DFT results

- SrSbBr (space group #43), (1 0 0) face, 4.9 Å film: DFT (PBEsol) (remark: doubtful: the cells may differ in a second way, such as a distortion that only some of them made, so their differences needn't come from the stated change) specific surface energy -0.07 J/m^2
- rock-salt tantalum carbide (space group #225), (1 1 0) face, 4.7 Å film: PET-OMAD-S (machine-learned potential) specific surface energy 3.58 J/m^2 [experimental value: TaC (phase not stated): mean surface energy 1.29 J/m² (1373 K)]
- CoNi2Si6 (space group #139), (1 0 0) face, 7.6 Å film: DFT (PBEsol) (remark: doubtful: it includes the strain energy of another functional's geometry) specific surface energy 1.75 J/m^2
- Ti2AgIn (space group #99), (1 1 0) face, 9.3 Å film: RPBE (remark: doubtful: it includes the strain energy of another functional's geometry) specific surface energy 0.86 J/m^2
- FeCoPtNi (space group #25), (1 1 0) face, 6.3 Å film: EAM (force field) specific surface energy 2.22 J/m^2
- Au2Cu (space group #164), (0001) face, 6.7 Å film: WC (remark: doubtful: it includes the strain energy of another functional's geometry) specific surface energy 0.89 J/m^2
- B2 MgAu (space group #221), (1 1 0) face, 6.9 Å film: DFT (PBEsol) specific surface energy 0.97 J/m^2
- ScTaO4 (space group Cmmm), (100) surface, 10.0 Å film: DFT (PBEsol) specific surface energy 2.23 J/m^2
- orthorhombic calcium chloride (space group #58), (0 0 1) face, 6.2 Å film: DFT (r2SCAN) specific surface energy 0.49 J/m^2
- Mg2ZnO3 (space group #164), (10-10) face, 10.4 Å film: r2SCAN+D4 (remark: doubtful: it includes the strain energy of another functional's geometry) specific surface energy 3.05 J/m^2
- AgNiCuAl (space group #99), (1 1 0) face, 6.2 Å film: DFT (PBEsol) specific surface energy 1.51 J/m^2
- tungsten digermanide (WGe2) (space group #139), (1 0 0) face, 8.3 Å film: DFT (r2SCAN) specific surface energy 2.04 J/m^2
- alpha-cesium fluorosulfite, (0 1 0) face, 6.3 Å film: DFT (PBEsol) specific surface energy 0.16 J/m^2
- TiCoSi (space group #62), (0 1 0) face, 3.7 Å film: PET-MAD-S 1.6 (machine-learned potential) specific surface energy 2.59 J/m^2
- BaCuRuAs2 (space group #119), (1 0 0) face, 8.3 Å film: vdW-DF-cx (remark: doubtful: it includes the strain energy of another functional's geometry) specific surface energy 0.91 J/m^2
- Ta5WC6 (space group #65), (0 1 0) face, 13.4 Å film: PET-OMAD-S (machine-learned potential) specific surface energy 1.50 J/m^2
- SrGa2H2 (space group P-3m1), (11-20) surface, 6.7 Å film: DFT (PBE) specific surface energy 0.91 J/m^2
- Fe2Co3 (space group I4/mmm), (001) surface, 7.1 Å film: MEAM (force field) specific surface energy 2.74 J/m^2
- hexagonal iron selenide (space group #194), (10-10) face, 9.9 Å film: DFT (PBE) specific surface energy 0.58 J/m^2
- B20 nickel monosilicide, (0 0 1) face, 9.0 Å film: DFT (PBEsol) (remark: doubtful: it includes the strain energy of another functional's geometry) specific surface energy 1.19 J/m^2
- GeSc2SeTe3 (space group #44), (1 0 0) face, 5.7 Å film: PW91 (remark: doubtful: it includes the strain energy of another functional's geometry) specific surface energy 0.13 J/m^2
- SnPtS4 (space group #74), (1 1 0) face, 10.2 Å film: SevenNet-0 (machine-learned potential) specific surface energy 0.29 J/m^2
- CoPtSi4 (space group #166), (11-20) face, 5.8 Å film: DFT (PBEsol) specific surface energy 1.63 J/m^2
- Ti2ZnSn (space group #47), (1 1 0) face, 11.8 Å film: DFT (r2SCAN) specific surface energy 1.34 J/m^2